Calculated properties

compound	functional	remark	log10 of the high-pressure rate constant in s⁻¹ (200 °C)	log10 of the high-pressure rate constant in s⁻¹ (300 °C)	log10 of the high-pressure rate constant in s⁻¹ (400 °C)
the gas-phase reaction PH2(OMe) → PH3 + HCHO	transition-state theory on r2SCAN-D4//PBE0-D3(BJ)	not checked against measurements	-18.8	-13.2	-9.3
gas-phase reaction Ti(OMe)4 → TiH(OMe)3 + HCHO	transition-state theory on CCSD(T)//PBE0-D3(BJ)	not checked against measurements; the saddle lies below the separated products	-12.3	-7.8	-4.5
gas-phase reaction SnMe3(NEtMe) → SnHMe3 + MeN=CHMe	transition-state theory on ωB97M(2)//PBE0-D3(BJ)	not checked against measurements	-14.5	-9.6	-6.1
the gas-phase reaction Ga(OiPr) → Ga(OH) + propene	transition-state theory on PBE0-D3(BJ)	not checked against measurements	-15.0	-9.9	-6.4
gas-phase reaction GaH2Et → GaH3 + C2H4	transition-state theory on r2SCAN-D4//PBE0-D3(BJ)	not checked against measurements; the saddle lies below the separated products	-0.9	1.4	3.1
gas-phase reaction Ge(NHtBu)4 → Ge(NH2)(NHtBu)3 + Me2C=CH2	transition-state theory on ωB97M(2)//PBE0-D3(BJ)	not checked against measurements	-17.1	-11.9	-8.2
gas-phase reaction Zr(MeCp)Et3 → Zr(MeCp)HEt2 + C2H4	transition-state theory on r2SCAN-D4//ωB97M-V	not checked against measurements; the saddle lies below the separated products	1.3	3.3	4.7
the gas-phase reaction TiCpH(OMe)2 → TiCp(OMe) + MeOH	transition-state theory on ωB97M(2)//PBE0-D3(BJ)	not checked against measurements; the saddle lies below the separated products; the products need a change of spin	-11.3	-6.8	-3.7
gas-phase reaction Ti(nPr)(NMe2)3 → TiH(NMe2)3 + propene	transition-state theory on ωB97M(2)//PBE0-D3(BJ)	not checked against measurements	-3.3	-0.4	1.6
gas-phase reaction SeH(nPr) → SeH2 + propene	transition-state theory on ωB97M(2)//PBE0-D3(BJ)	not checked against measurements	-17.1	-11.7	-7.8
the gas-phase reaction HfCp2(NMe2)2 → HfCp2H(NMe2) + MeN=CH2	transition-state theory on ωB97M-V//PBE0-D3(BJ)	not checked against measurements	-11.2	-7.0	-4.0
gas-phase reaction Ti(nPr)(OMe)3 → TiH(OMe)3 + propene	transition-state theory on PBE0-D3(BJ)	not checked against measurements	-4.0	-1.0	1.1
the gas-phase reaction Sc(NMe2)3 → ScH(NMe2)2 + MeN=CH2	transition-state theory on ωB97M-V//PBE0-D3(BJ)	not checked against measurements; the saddle lies below the separated products	-1.7	2.0	4.5
gas-phase reaction Ga(iPr)3 → GaH(iPr)2 + propene	transition-state theory on ωB97M(2)//PBE0-D3(BJ)	not checked against measurements	-2.5	0.2	2.2
the gas-phase reaction AlH3(NEtMe2) → AlH(NEtMe2) + H2	transition-state theory on PBE0-D3(BJ)	not checked against measurements	-15.0	-10.0	-6.5
the gas-phase reaction ZrCp2(OiPr)2 → ZrCp2(OH)(OiPr) + propene	transition-state theory on PBE0-D3(BJ)	not checked against measurements	-14.8	-9.8	-6.2